molybdenum disilicide [I4/mmm], C11b phase, under uniaxial compressive stress along [100]
functional: DFT (r2SCAN)
remark: past the first instability in r2SCAN
ε_trans along [010] at ε_axial = −12%: 3.9 %
ε_trans along [010] at ε_axial = −14%: 5.1 %
ε_trans along [010] at ε_axial = −15.1%: 6.0 %
ε_trans along [010] at ε_axial = −16%: 6.9 %
ε_trans along [010] at ε_axial = −16.2%: 15.3 %
ε_trans along [010] at ε_axial = −16.5%: 16.8 %

aluminum nitride [P63mc], ordered substitutional alloy with B occupying 1/6 of the Al sites, wurtzite, charge-neutral Al5BN6 supercell, space group P31m, uniaxial tension along [0001], other stress components relaxed
functional: DFT (r2SCAN)
remark: past the peak, where the crystal may have given way
[2-1-10] lateral strain at a longitudinal tensile strain of 9.1%: -1.3 %